SevenNet-0+D3(BJ) (machine-learned potential) predicts that a (110)-oriented Cd<sub>2</sub>HgTe<sub>3</sub> surface (space group Cmc2<sub>1</sub>) (13.8 Å slab) has a surface energy of 0.3 J/m².

PET-OMat-S (machine-learned potential) predicts that the Ru<sub>Cd</sub> defect in ilmenite-type cadmium metastannate (1/8 substitution) has a substitution energy of 2.8 eV.

hybrid DFT (HSE06) gives the V<sub>N</sub> (q = 0) defect (site 1 of 4) in Zr<sub>3</sub>Nb<sub>2</sub>CN<sub>4</sub> (space group Cm) (30-atom cell, chemical potentials of the pure elements) (remark: doubtful: it includes the strain energy of another functional's geometry) a defect formation energy of 2.1 eV.

MACE-MPA-0 (machine-learned potential) predicts that the V<sub>Nb</sub> (q = 0) defect (4-fold site) in Nb<sub>5</sub>S<sub>2</sub> (space group P-1) (supercell size: 28 atoms, chemical potential limit: S-rich) has a defect formation energy of 0.2 eV.

optB88-vdW gives Nb<sub>2</sub>Co<sub>3</sub>Al (space group P6<sub>3</sub>/mmc) a density of states within about 0.4 eV of the Fermi level of 1.289 states/eV per atom.

HISS+SOC predicts that AgSbSe (space group Pnma) has a calculated smallest direct gap of 0.743 eV and a hole mass (harmonic mean over directions) of 0.162 m_e.

DFT (r2SCAN) predicts that a (010)-oriented HfMoSb<sub>4</sub> surface (space group Cm) (9.0 Å slab) has a surface energy of 1.2 J/m².

hybrid DFT (HSE06) predicts that ZrRu<sub>2</sub>Si<sub>2</sub> (space group I4/mmm) has an elastic constant C33 of 346.1 GPa, an elastic constant C44 of 82.68 GPa, a Poisson's ratio (Hill average) of 0.296, a longitudinal speed of sound in a polycrystal of 6.734 km/s, a transverse speed of sound in a polycrystal of 3.627 km/s and an elastic Debye temperature of 485.3 K.